Calculated properties

LaZnSbS (R-3m) by DFT (PBEsol) -> formation energy -1.1 eV atom⁻¹
RbNa2P (R3m) by DFT (PBEsol) -> formation energy -0.2 eV atom⁻¹
1T-chromium disulfide by rev-vdW-DF2 -> formation energy -0.7 eV atom⁻¹
Zr6MnNi (I4/mmm) by DFT (PBEsol) -> formation energy -0.1 eV atom⁻¹
AgTlS2 (R-3m) by r2SCAN meta-GGA -> formation energy -0.2 eV atom⁻¹
KBe2BO3F2 (R32), started as C2 by rSCAN (remark: doubtful: it includes the strain energy of another functional's geometry) -> formation energy -3.1 eV atom⁻¹
SrRh2SiGe (I4mm) by MS1 (remark: doubtful: it includes the strain energy of another functional's geometry) -> formation energy -0.8 eV atom⁻¹
HfSn2SiO8 (Pmmn) by TPSS (remark: doubtful: it includes the strain energy of another functional's geometry) -> formation energy -2.4 eV atom⁻¹
PdGe4 (P3121) by optB88-vdW (remark: doubtful: it includes the strain energy of another functional's geometry) -> formation energy 0.0 eV atom⁻¹
ordered Sn0.5Ge0.5Si2N4 (I-4) by BEEF-vdW -> formation energy -0.5 eV atom⁻¹
CaLaMn4Ge4 (P4/mmm) by DFT (PBEsol) -> formation energy -0.4 eV atom⁻¹
CaGe2 (P42/mnm) by PET-OMat-S (machine-learned potential) -> formation energy 0.1 eV atom⁻¹